[r2SCAN] Ca3Mg2Zn2 [C2/m]: width of hyperbolic range = 0.00 eV, mean interband ε2 from 800 to 2500 nm = 40